DFT results

When a C atom (bonded to 3 H and C; one of 3 alike) of intact adsorbed NEt3 on Ru(0001) with a quarter monolayer of atomic oxygen adsorbed at hcp hollows in a (2×2) arrangement (adsorption density 0.99 nm⁻²) is calculated with r2SCAN ΔSCF on r2SCAN+rVV10 geometries (remark: its lab check passed, but had no case like this; the hole is probably overscreened in this small cell), the core-level C 1s binding energy (from the Fermi level, calibrated to one measured line) is 284.96 eV.
When interstitial W in zinc-blende GaSb [F-43m] (with the pure elements as reservoirs) is calculated with r2SCAN+rVV10 with HSE06 band edges (remark: an unsure finite-size correction; a lower state may be missing; not checked against measurements), the formation energy with Fermi level in mid gap is 4.77 eV and the most stable charge with Fermi level in mid gap is 1 e.
When an O atom (bonded to 1 In and 2 Zn at 1.85 to 2.15 Å) in amorphous In-Ga-Zn-O (In:Ga:Zn = 2:1:3) (no defects, quench #1) is calculated with HSE06 on r2SCAN geometries (remark: such values missed their lab check; a learned potential made the glass), the quadrupole coupling C_Q of ¹⁷O is -3.20 MHz.
When B at the Mg position in Mg1 O1 (defect charge -1, B in a relaxed off-site position, scattering by free carriers excluded, 1e20 defects per cm³) is calculated with PBEsol (partly with r2SCAN force constants) + T-matrix and Boltzmann transport (remark: the same calculation in r2SCAN missed its lab check on dopants that give free carriers), the mean phonon-defect scattering rate from the mass change alone (2 THz) is 0.029 ns⁻¹, the mean phonon-defect scattering rate from the mass change alone (3 THz) is 0.15 ns⁻¹, the mean phonon-defect scattering rate from the mass change alone (4 THz) is 0.47 ns⁻¹, the mean phonon-defect scattering rate from the mass change alone (6 THz) is 2.4 ns⁻¹, the mean phonon-defect scattering rate from the mass change alone (8 THz) is 11 ns⁻¹ and the mean phonon-defect scattering rate from the mass change alone (12 THz) is 14 ns⁻¹.